Calculated properties

## LaMg8, thin (110)-oriented layer, about 14 Å thick ({100} on the underlying cubic axes), with In for the outermost Mg
HSE results
vacuum work function: 4.0 eV

## tetragonal TaBa2O4 (I4/mmm, no. 139), neutral point defect V_Ta, 35-atom cell
GGA-PBEsol results
average displacement of first-nearest-neighbor atoms away from the defect site: 0.233 Å
largest atomic shift in the host crystal: 0.399 Å

## orthorhombic MoSTe (Pmmn, no. 59), two-dimensional crystal, 1 layer
MS-PBEl results
calculated minimum direct energy gap: 1.355 eV

## monoclinic Bi2MnMgS4Br2 (C2/m, no. 12), neutral point defect Br_S (3-fold site), 30-atom cell, from the pure elements
GGA-PBEsol results
remark: not the ground state
energy of formation: 0.7 eV

## tetragonal RhIrLa2P2O2 (P-4m2, no. 115)
r2SCAN+rVV10 results
density of states within about 0.4 eV of the Fermi energy: 0.425 states/eV per atom

## SrPbHf2O6 (Amm2), In substituting for Pb, 1 in 4
HLE16 results
net spin magnetization integrated over the cell: 1 μ_B
largest atomic spin magnetic moment: 0.481 μ_B

## tetragonal Ag2SrSi2 (I4/mmm, no. 139)
r²SCAN results
density of states within about 0.4 eV of the Fermi energy: 0.294 states/eV per atom

## tetragonal Cu4Co3 (I4mm, no. 107)
MEAM (force field) results
remark: without LO-TO splitting
highest phonon wavenumber at q = 0 (without LO–TO splitting): 232 1/cm